Computed values

HfO2 (Pca21), N on O's site next to interstitial H, charge -1, spin 1/2, on the O site with 3 Hf at a mean 2.10 Å, about C1 symmetry, nucleus: Hf with 6 O at 2.03 to 2.25 Å and 1 N at 2.17 Å, 3.53 Å from the atom with the most spin | r²SCAN on HSE06 geometries (remark: this charge is never the stable one; the electron may be partly the host's own) | N↑ − N↓ in the atom's Voronoi cell: 0.004 electrons